| Crystal | Space group | Case | Theory | Result |
|---|---|---|---|---|
| YAgO$_2$ | P6$_3$/mmc | at 600 K | r²SCAN | frequency below which heat is carried (50%) 72 cm-1; frequency below which heat is carried (90%) 199 cm-1 |
| SrTiN$_2$ | P4/nmm | - | r²SCAN | rms displacement at 298 K (Sr, c) 0.079 Å; rms displacement at 298 K (Sr, perpendicular to c) 0.083 Å; rms displacement at 298 K (Ti, c) 0.059 Å; rms displacement at 298 K (Ti, perpendicular to c) 0.059 Å; rms displacement at 298 K (N, c) 0.089 Å; rms displacement at 298 K (N, perpendicular to c) 0.079 Å |
| Co(SO$_4$)F | P-1 | - | r2SCAN+U | formation energy -1.54 eV per atom |
| Sc$_5$Ge$_3$ | P6$_3$/mcm | Sc 2p core electrons, reference: scandium, in space group 194 | r²SCAN | binding energy from the Fermi level 398.58 eV; binding energy shift 0.28 eV; initial state part of the shift 0.18 eV; screening part of the shift 0.09 eV |
| Tm$_2$O$_2$(CN$_2$) | P-3m1 | at 300 K | r²SCAN | frequency below which heat is carried in 100 nm grains (50%) 91 cm-1; frequency below which heat is carried in 100 nm grains (90%) 189 cm-1 |
| ZnGa$_2$Te$_3$S | P1 | at 300 K | r2SCAN+rVV10 | lattice thermal conductivity within one 100 nm grain (a) 3.3 W/(m K); lattice thermal conductivity within one 100 nm grain (b) 3.2 W/(m K); lattice thermal conductivity within one 100 nm grain (c) 3.7 W/(m K) |
| Sr3LaMn2W2O12 | P1 | - | HSE | electronic permittivity 4.65; refractive index 2.16; birefringence 0.054; reflectance below the gap 0.134; electronic polarisability 34.2 Å³ per formula unit |
| Ga8As7N | F-43m | at 300 K | r²SCAN | frequency below which heat is carried (50%) 54 cm-1; frequency below which heat is carried (90%) 102 cm-1 |